Computed values

Within PET-OMat-S (machine-learned potential), monoclinic ZnCuAg2 (C2/m, #12) (remark: without LO-TO splitting) is found to have an ω_max(Γ) of 189 cm⁻¹. Within r2SCAN+D3(BJ), triclinic Ga3Tl3SeS2Te3 (P1, #1) (at 3 GPa) (remark: without LO-TO splitting) is found to have an ω_max(Γ) of 337 cm⁻¹. rhombohedral Pb3Mg2 (R-3m, #166) was studied in AM05 (remark: without LO-TO splitting), where its ω_max(Γ) equals 201 cm⁻¹. hexagonal Al2NiAuTi2 (P-6m2, #187) was studied in EAM (force field) (remark: without LO-TO splitting), where its ω_max(Γ) equals 294 cm⁻¹.